DFT results

KRb2MoSe4 (I-42m, No. 121) by TM (remark: doubtful: it includes the strain energy of another functional's geometry) => formation energy referenced to the I-43m phases of K3MoSe4 and Rb3MoSe4 0.467 meV/atom